Calculated properties

Crystal & System & Theory & Remark & Sole stable charge state within the In$_{0.5}$Ga$_{0.5}$As band gap [e] \\
\hline
missing As atom with added N near the Al$_2$O$_3$-on-As-terminated-In$_{0.5}$Ga$_{0.5}$As(001) interface & depth 1.1 Å in the In$_{0.5}$Ga$_{0.5}$As, upper As-terminated (001) face against Al$_2$O$_3$, interface 1 & hybrid DFT (HSE06) & one site in one model; shallow levels aren't counted & 0.00 \\